First-principles data

Calculations on a Hᵢ-Sn_Si pair in Si (charge 0, spin 1/2, about C3v symmetry, nucleus: Si with 4 Si at 2.35 to 2.36 Å, 3.95 Å from the atom with the most spin, mean of 3 alike) with DD-PBE0 on HSE06 geometries (remark: this charge is never the stable one; sensitive to the k-mesh; the isotropic part lacks core polarization) yield a ²⁹Si isotropic hyperfine coupling constant of -8.92 MHz and an anisotropic ²⁹Si hyperfine constant b (A∥ = a + 2b) of -3.17 MHz.